Calculated properties

| Compound | Space group | Case | Functional | Remark | Result |
|---|---|---|---|---|---|
| orthorhombic zinc metavanadate | Pbcn, no. 60 | conduction electrons | r2SCAN+SOC | The electrons are so heavy that they may hop rather than move in bands, which the calculation assumes | Seebeck coefficient at 600 K (doping 1e+18 per cm³) -803 μV/K; Seebeck coefficient at 600 K (doping 1e+19 per cm³) -605 μV/K; Seebeck coefficient at 600 K (doping 1e+20 per cm³) -407 μV/K; Seebeck coefficient at 600 K (doping 1e+21 per cm³) -217 μV/K |
| Ca2ZnN2 | I4/mmm | holes | HSE06+SOC | - | Seebeck coefficient at 600 K (doping 1e+18 per cm³) 675 μV/K; Seebeck coefficient at 600 K (doping 1e+19 per cm³) 478 μV/K; Seebeck coefficient at 600 K (doping 1e+20 per cm³) 283 μV/K; Seebeck coefficient at 600 K (doping 1e+21 per cm³) 110 μV/K |
| vysotskite (palladium(II) sulfide) | - | conduction electrons | r2SCAN+SOC | The undoped crystal's own electrons and holes change the coefficient by 10 μV/K or more up to 10¹⁸ per cm³ at 300 K, up to 10¹⁹ at 600 K and up to 10²⁰ at 900 K, and the second set's often at heavier doping and lower temperature too. Those values hang on the gap, and on giving electrons and holes the same relaxation time. r2SCAN usually makes a gap too narrow. HSE06 gives these bands a gap of 0.87 eV | Seebeck coefficient at 600 K (doping 1e+18 per cm³) -107 μV/K; Seebeck coefficient at 600 K (doping 1e+19 per cm³) -125 μV/K; Seebeck coefficient at 600 K (doping 1e+20 per cm³) -112 μV/K |
| BaSrAg2As2 | P-3m1 | electrons | HSE06+SOC | - | Seebeck coefficient at 600 K (doping 1e+18 per cm³) -560 μV/K; Seebeck coefficient at 600 K (doping 1e+19 per cm³) -389 μV/K; Seebeck coefficient at 600 K (doping 1e+20 per cm³) -240 μV/K; Seebeck coefficient at 600 K (doping 1e+21 per cm³) -93 μV/K |
| orthorhombic bismuth trioxide | Pbcn, no. 60 | conduction electrons | r2SCAN+SOC | - | Seebeck coefficient at 600 K (doping 1e+18 per cm³) -531 μV/K; Seebeck coefficient at 600 K (doping 1e+19 per cm³) -334 μV/K; Seebeck coefficient at 600 K (doping 1e+20 per cm³) -152 μV/K; Seebeck coefficient at 600 K (doping 1e+21 per cm³) -42 μV/K |
| α-CsHF2 | I4/mcm | electrons | r2SCAN+SOC | - | Seebeck coefficient at 600 K (doping 1e+18 per cm³) -501 μV/K; Seebeck coefficient at 600 K (doping 1e+19 per cm³) -305 μV/K; Seebeck coefficient at 600 K (doping 1e+20 per cm³) -129 μV/K |
| hexagonal SnTa3S6 | P63/mcm, no. 193 | conduction electrons | r2SCAN+SOC | The undoped crystal's own electrons and holes change the coefficient by 10 μV/K or more up to 10²¹ per cm³ at 300 K, up to 10²¹ at 600 K and up to 10²¹ at 900 K, and the second set's often at heavier doping and lower temperature too. Those values, of which some even have their sign reversed, hang on the overlap, and on giving electrons and holes the same relaxation time. r2SCAN can close a real gap. HSE06 gives these bands no gap | Seebeck coefficient at 600 K (doping 1e+18 per cm³) 22 μV/K; Seebeck coefficient at 600 K (doping 1e+19 per cm³) 22 μV/K; Seebeck coefficient at 600 K (doping 1e+20 per cm³) 23 μV/K; Seebeck coefficient at 600 K (doping 1e+21 per cm³) 28 μV/K |
| K2PtTe2 | Immm | electrons | HSE06+SOC | - | Seebeck coefficient at 600 K (doping 1e+18 per cm³) -641 μV/K; Seebeck coefficient at 600 K (doping 1e+19 per cm³) -443 μV/K; Seebeck coefficient at 600 K (doping 1e+20 per cm³) -246 μV/K; Seebeck coefficient at 600 K (doping 1e+21 per cm³) -67 μV/K |